Computed values

1. InGaZnO4 in a low-density amorphous state at 4.75 g/cm³, Zn atom (bonded to 4 O; 3.49 Å from the defect) at an O vacancy holding two H (charge +2; as one H on metal and a hydroxyl; the missing O was bonded to 2 In, 1 Ga and 1 Zn; nearest metals Ga at 1.9 Å, In at 2.2 Å, In at 2.6 Å, Zn at 2.6 Å and Zn at 3.5 Å): r2SCAN meta-GGA (remark: not checked against measurements; a learned potential made the glass; without the cell's charged background, about 0.2 eV higher per unit of positive charge; with the core hole its sign may differ) initial-state Zn 1s binding-energy shift (relative to its element's mean in the defect-free film) 0.47 eV, initial-state Zn 1s binding-energy shift (relative to the same atom without the defect) 0.10 eV